{"compound": "Yb/ZnTe(001)", "method": "r2SCAN with HSE06 band edges", "remark": "this method failed a lab check: a barrier's change between two contacts on one III–V crystal; this method failed a lab check: a barrier's change between two nitrides or other such compounds on Si or Ge", "E_c − E_F at the interface [eV]": 0.12, "E_F − E_v at the interface [eV]": 1.84}
{"compound": "Ni3Sn4(20-1) on a CaIn2P2(0001) substrate", "method": "r2SCAN+rVV10 with HSE06 band edges", "remark": "this method failed a lab check: a barrier's change between two metals on one substrate", "E_c − E_F at the interface [eV]": 1.11, "E_F − E_v at the interface [eV]": 0.03}
{"compound": "fcc Co(100) on a CaSO4(010) substrate", "method": "r2SCAN+rVV10 with HSE06 band edges", "remark": "this method failed a lab check: a barrier's change between two metals on one substrate", "E_c − E_F at the interface [eV]": 3.28, "E_F − E_v at the interface [eV]": 4.94}
{"compound": "HfGe2/CdTe(110)", "method": "r2SCAN with HSE06 band edges", "remark": "this method failed a lab check: a barrier's change between two contacts on one III–V crystal; this method failed a lab check: a barrier's change between two nitrides or other such compounds on Si or Ge", "E_c − E_F at the interface [eV]": 0.30, "E_F − E_v at the interface [eV]": 0.95}
{"compound": "ZrSi2(021) on a BiFeO3(11-20) substrate", "method": "r2SCAN+rVV10 with HSE06 band edges", "remark": "this method failed a lab check: a barrier's change between two metals on one substrate", "E_c − E_F at the interface [eV]": 0.87, "E_F − E_v at the interface [eV]": 2.51}
{"compound": "single-layer MoSe2/ZrSiSe", "method": "r2SCAN+rVV10 with HSE06 band edges", "remark": "this method failed a lab check: a barrier's change between two contacts, against spectra", "E_c − E_F at the interface [eV]": 1.20, "E_F − E_v at the interface [eV]": 0.605}
{"compound": "PdSi/Si(111), with Al segregation", "method": "r2SCAN with HSE06 band edges", "remark": "this method failed its lab check", "E_c − E_F at the interface [eV]": 0.64, "E_F − E_v at the interface [eV]": 0.48}
{"compound": "cubic TaN(100) on an AgCl(100) substrate", "method": "r2SCAN+rVV10 with HSE06 band edges", "remark": "this method failed a lab check: a barrier's change between two metals on one substrate", "E_c − E_F at the interface [eV]": 0.90, "E_F − E_v at the interface [eV]": 1.46}
{"compound": "CuPd(110) on top of pseudobrookite-structured Ta3N5(110)", "method": "r2SCAN+rVV10 with HSE06 band edges", "E_c − E_F at the interface [eV]": 0.71}
{"compound": "ZrSi2 on ZnS(110)", "method": "r2SCAN with HSE06 band edges", "remark": "this method failed a lab check: a barrier's change between two contacts on one III–V crystal; this method failed a lab check: a barrier's change between two nitrides or other such compounds on Si or Ge", "E_c − E_F at the interface [eV]": 1.16, "E_F − E_v at the interface [eV]": 2.19}
{"compound": "Al/BAs(001)", "method": "r2SCAN with HSE06 band edges", "remark": "this method failed a lab check: a barrier's change between two contacts on one III–V crystal; this method failed a lab check: a barrier's change between two nitrides or other such compounds on Si or Ge", "E_c − E_F at the interface [eV]": 1.27, "E_F − E_v at the interface [eV]": 0.49}
{"compound": "TiAl/β-Ga2O3(010)", "method": "r2SCAN with HSE06 band edges", "remark": "this method failed its lab check", "E_c − E_F at the interface [eV]": 0.11, "E_F − E_v at the interface [eV]": 4.08}
{"compound": "TaB/6H-SiC(0001)", "method": "r2SCAN with HSE06 band edges", "remark": "this method failed its lab check", "E_c − E_F at the interface [eV]": 1.18, "E_F − E_v at the interface [eV]": 1.73}
{"compound": "Ti5Si3/Si(110), with Ge segregation", "method": "r2SCAN with HSE06 band edges", "remark": "this method failed its lab check", "E_c − E_F at the interface [eV]": 0.31, "E_F − E_v at the interface [eV]": 0.81}
{"compound": "Hf3Ge2 on Si(001)", "method": "r2SCAN with HSE06 band edges", "E_c − E_F at the interface [eV]": 0.23, "E_F − E_v at the interface [eV]": 0.89}
{"compound": "NiP/InAlAs2(001)", "method": "r2SCAN with HSE06 band edges", "remark": "this method failed its lab check", "E_c − E_F at the interface [eV]": 0.67, "E_F − E_v at the interface [eV]": 0.69}
{"compound": "Zr(0001) on a LaYO3(100) substrate", "method": "r2SCAN+rVV10 with HSE06 band edges", "remark": "this method failed a lab check: a barrier's change between two metals on one substrate", "E_c − E_F at the interface [eV]": 1.63, "E_F − E_v at the interface [eV]": 4.73}
{"compound": "IrGe on GaN(0001)", "method": "r2SCAN with HSE06 band edges", "remark": "this method failed its lab check", "E_c − E_F at the interface [eV]": 1.30, "E_F − E_v at the interface [eV]": 1.85}
{"compound": "Rh(001) on top of wurtzite-structured BeO(10−10)", "method": "r2SCAN+rVV10 with HSE06 band edges", "E_c − E_F at the interface [eV]": 5.58}
{"compound": "TiCu/Ge(001)", "method": "r2SCAN with HSE06 band edges", "remark": "this method failed its lab check", "E_c − E_F at the interface [eV]": 0.47, "E_F − E_v at the interface [eV]": 0.18}
{"compound": "NiP on ZnS(110)", "method": "r2SCAN with HSE06 band edges", "remark": "this method failed its lab check", "E_c − E_F at the interface [eV]": 1.67, "E_F − E_v at the interface [eV]": 1.69}
{"compound": "Rh(111) on top of wurtzite-structured AlN(11−20)", "method": "r2SCAN+rVV10 with HSE06 band edges", "E_c − E_F at the interface [eV]": 3.19}
{"compound": "Cr3Si/SiGe(001)", "method": "r2SCAN with HSE06 band edges", "E_c − E_F at the interface [eV]": 0.71, "E_F − E_v at the interface [eV]": 0.32}
{"compound": "Sc in place of Ni at the interface of NiSi2(001) on Si(001)", "system": "1.69×10¹⁴ per cm²", "method": "HSE", "remark": "another sort of site lies lower; the Fermi level reaches a band edge; a lone dopant may differ; an idealized interface; the same calculation in r2SCAN failed its lab check", "Schottky barrier height for electrons [eV]": 0.01, "p-type SBH [eV]": 1.14}